Simulation summary

Q: What does transition-state theory on optB88-vdW//r²SCAN+rVV10 (no better than guessing on published processes) give for the initial uptake of TaCl5 after the inhibitor aniline (100 Pa; a full layer wherever it stays) on pair of bare Ru(0001) and, as its reference, amorphous SiO2 with 4.1 OH/nm² (precursor at 10 Pa) (remark: r2SCAN+rVV10 missed its lab check on sticking probabilities; first steps on ideal surfaces, not a film's selectivity; one patch of a glass that a learned potential made; the slab has a lower form; this approach missed its lab check on selectivity; uptake on Ru(0001) may be too high)?
A: The log10 of the uptake rate on Ru(0001) over that on SiO2 (250 °C) is 0.0 and the log10 of the uptake rate on Ru(0001) over that on SiO2 (400 °C) is 0.1.